Simulation summary

alpha-quartz silicon(IV) oxide, magnesium–hydrogen defect pair (Mg(Si)–H(i)), total magnetization (μB): 0 for q = +1, 1 for q = 0, metastable minimum for q = 0
functional: HISS
remark: it has rearranged away from the named sites
configuration-coordinate difference ΔQ between the q = +1 and q = 0 equilibrium geometries: 10.03 amu^½ Å
maximum atomic displacement between charge states +1 and 0: 1.09 Å